DFT results

DD-RSH-CAM run on Mg3CdTe4 (space group P-43m), Sb on Te's site, an ordered alloy finished: distance from the Sb atom to its nearest neighbour, Te (charge +3) = 2.83 Å, displacement of the Sb atom from the lattice site (charge +3) = 1.58 Å, distance from the Sb atom to its nearest neighbour, Te (charge +2) = 2.83 Å, displacement of the Sb atom from the lattice site (charge +2) = 1.10 Å, distance from the Sb atom to its nearest neighbour, Mg (charge +1) = 2.76 Å, displacement of the Sb atom from the lattice site (charge +1) = 0.73 Å